DFT results

optB88-vdW run on Hf2CSi in Pmn21, Bi substituting for Si, 1 in 8 (remark: doubtful: it includes the strain energy of another functional's geometry) finished: substitutional energy = 0.66 eV
r²SCAN run on SiGe7 in Amm2, Al substituting for Ge (site 4 of 5), 1 in 28 finished: substitutional energy = 0.17 eV
r²SCAN run on MnCoB₄ in No. 25, Ga(Co) center, 1 out of 4 (remark: doubtful: it includes the strain energy of another functional's geometry) finished: substitutional energy = 3.06 eV
PBE+D3(BJ) run on GeSSe in No. 156, As(Se) center, 1 out of 9 finished: substitutional energy = 1.14 eV